Calculated properties

Task: estimate the ωB97X-D3(BJ) result for gaseous SiH2Cl (name: chlorosilyl radical).
Answer: net atomic charge of silicon in the Hirshfeld scheme 0.25 e, net charge on each H atom from Hirshfeld population analysis -0.06 e, net atomic charge of chlorine in the Hirshfeld scheme -0.13 e, Hirshfeld spin population on the Si atom 0.78, Hirshfeld spin density on each hydrogen atom 0.06 and Hirshfeld spin population on the Cl atom 0.11

Q: What does r2SCAN give for one H atom captured in an O vacancy in a-InGaZnO_x (In:Ga:Zn = 1:1:4) (defect charge -1, H bridging Zn and Ga at 1.63 and 1.74 Å respectively, H to nearest O 2.32 Å) (remark: a learned potential made the glass; this method's wavenumbers just missed their lab check)?
A: The harmonic ν_max of H is 1654 1/cm and the QTAIM charge of H is -0.46 e.

Task: estimate the HSE06 result for H interstitial near Si3N4 on both polar faces of GaN (5.4 Å into the GaN from interface 2, the N face, (000-1), of GaN against Si3N4, bonded to 1 Ga + 1 N at charge +1, bonded to 3 Ga at charge -1) (remark: one site in one model; a metastable level; the H stays a proton, with its electrons on the stack's own atoms; this method missed its lab check).
Answer: defect transition level (0/-1) above EV of GaN 1.96 eV, thermodynamic transition level (0/-1), energy below the conduction band edge of GaN 1.25 eV, trap energy ET − EV for the 0/-1 transition, with respect to the a-Si3N4 valence band 1.71 eV and (0/-1) charge transition level below the CBM of amorphous Si3N4 2.74 eV

Task: estimate the B2GP-PLYP-D3(BJ)//ωB97X-D3(BJ) result for the gas-phase dissociative ionization e⁻ + Rh(iPr-amd)(CO) → Rh(iPr-amd) + CO⁺ + 2 e⁻ (iPr-amd: N,N'-diisopropylacetamidinato) (remark: not checked against measurements; a ground state's spin is unsure).
Answer: thermodynamic threshold energy at 0 K 16.73 eV

Q: What does r2SCAN+rVV10 give for CoCp2 adsorbed on a free monolayer of MoS2, with one top S in 16 missing (undissociated, 0.72 molecules/nm²) (remark: not checked against measurements; the gap nearly closes, so it's sensitive to the cell and method)?
A: The Ead (negative values indicate attraction to the surface) is -1.21 eV.

Q: What does r2SCAN+rVV10 give for the reaction N-AlMe(OiPr)* + NH2 → N-Al(OiPr)(CH2)* + NH3 (hydrogen abstraction by a radical; following N-H* + AlMe2(OiPr) → N-AlMe(OiPr)* + CH4; the grafted Al is bonded to one N and one NH2 of the surface) on (10-10) face of AlN with all outermost Al singly NH2-terminated and all outermost N singly H-terminated (calculated in a cell of 0.93 square nanometers) (remark: no other adsorption site was searched)?
A: The ZPE(adsorbed pre-reaction complex) − ZPE(separated reactants) is 0.05 eV.

Q: What does PBE0-D3(BJ) give for gaseous La(allyl)3?
A: The magnitude of the dipole moment is 1.67 D, the highest occupied molecular orbital eigenvalue, ε_HOMO is -5.59 eV, the calculated ε_LUMO − ε_HOMO is 4.50 eV, the ZPE is 539.9 kJ mol⁻¹, the standard molar entropy S°_m(298 K) is 481 J/(mol K) and the harmonic frequency of the mode with the highest IR intensity is 823 1/cm.

Task: estimate the r2SCAN+rVV10 result for an Sc_Ga–V_N pair at the 180° domain wall lying in the (10-10) plane of wurtzite GaN (IDB* zigzag wall, q = +1, defect sites (0.333, 0.667, 0) and (0.333, 0.667, -0.5) in the paraelectric reference cell, 99 Å² of wall per defect, wall kept planar as it moves) (remark: not checked against measurements; uncorrected for its images' field, which can attract the wall).
Answer: ΔE‡ of the domain-wall step through the defect, easier direction 3.090 eV, barrier to the wall stepping through the defect in the less favourable direction 3.460 eV, largest overall uphill energy for the domain wall to get past the defect, easier of the two directions 3.853 eV and largest overall uphill energy for the domain wall to get past the defect, harder of the two directions 3.912 eV